Computed values

When CaAgO2 (Cmmm) is calculated with r2SCAN, the reflectivity at 450 nm is 29 %, the reflectivity at 550 nm is 37 %, the reflectivity at 633 nm is 47 % and the reflectivity at 650 nm is 49 %. When Pd₅GaAs (palladium gallium arsenide) (P4/mmm, no. 123) is calculated with r2SCAN, the palladium 4d occupation number per atom is 9.2, the DOS-weighted average of E − E_F over occupied Pd 4d states is -3.18 eV, the gallium 4s occupation number per atom is 1.2, the DOS-weighted average of E − E_F over occupied Ga 4s states is -6.74 eV, the gallium 4p occupation number per atom is 2.0 and the DOS-weighted average of E − E_F over occupied Ga 4p states is -4.00 eV.